Simulation summary

Calculations on BaMn2Sb2 (space group No. 139) with Boltzmann equation in r2SCAN (remark: without scattering by spins) yield a highest-to-lowest directional ratio of lattice thermal conductivity κl at 300 K obtained by solving the BTE with r2SCAN force constants of 2.01, a r2SCAN BTE phonon thermal conductivity κph in the direction of poorest heat conduction at 300 K of 1.31 W/mK and a directionally averaged lattice contribution to the thermal conductivity at 300 K (DFT, r2SCAN) of 2.2 W/mK.
Calculations on AgGaSe4Zn2 (space group No. 121) with Boltzmann equation in r2SCAN yield a highest-to-lowest directional ratio of lattice thermal conductivity κl at 300 K obtained by solving the BTE with r2SCAN force constants of 1.07, a r2SCAN BTE phonon thermal conductivity κph in the direction of poorest heat conduction at 300 K of 2.80 W/mK, a mean relative phonon linewidth at 300 K (r2SCAN) of 2.1 % and a lattice thermal conductivity (κxx + κyy + κzz)/3 at 300 K (r2SCAN, BTE) of 2.93 W/mK.
Calculations on GdO8P2Tb (space group No. 119) with Boltzmann equation in r2SCAN (remark: without scattering by spins) yield a highest-to-lowest directional ratio of lattice thermal conductivity κl at 300 K obtained by solving the BTE with r2SCAN force constants of 1.31, a r2SCAN BTE phonon thermal conductivity κph in the direction of poorest heat conduction at 300 K of 13.17 W/mK, a lattice thermal conductivity (κxx + κyy + κzz)/3 at 300 K (r2SCAN, BTE) of 14.54 W/mK and a r2SCAN orientationally averaged lattice thermal conductivity κ_lat for 20 nm grains at 300 K of 4.41 W/mK.
Calculations on Mg6Se5S (space group C2/m) with Boltzmann equation in r2SCAN yield a highest-to-lowest directional ratio of lattice thermal conductivity κl at 300 K obtained by solving the BTE with r2SCAN force constants of 1.22, a r2SCAN BTE phonon thermal conductivity κph in the direction of poorest heat conduction at 300 K of 4.69 W/mK, a r2SCAN Boltzmann-equation mean phonon linewidth relative to frequency at 300 K of 3.18 % and a lattice thermal conductivity (κxx + κyy + κzz)/3 at 300 K (r2SCAN, BTE) of 5.13 W/mK.